Computed values

[r²SCAN] SrIrAs2 in Cmcm (remark: metallic, and in good metals electrons carry most of the heat): Pugh ratio (K/G) = 2.67, longitudinal wave velocity = 4.04 km/s, v_t = 2.02 km/s, mean sound velocity v_m = 2.27 km/s, Debye temperature (Θ_D) = 243 K, minimum phonon thermal conductivity = 0.58 W/mK
[r²SCAN+rVV10] K3Bi2PuS6 in C2/m: average volume per atom = 26.8 Å^3/atom
[r²SCAN+rVV10] RbBeInI4 in P2_1/m: hull distance = 6 meV atom⁻¹, cohesive energy of the solid = 2.81 eV per atom, density = 4.50 g/cc, DFT+SOC formation energy = -0.912 eV per atom
[r²SCAN] Pd12CuAu6 in R-3: NN Pd–Pd separation = 2.74 Å, nearest-neighbour Pd–Cu distance = 2.75 Å, nearest-neighbour Pd–Au distance = 2.80 Å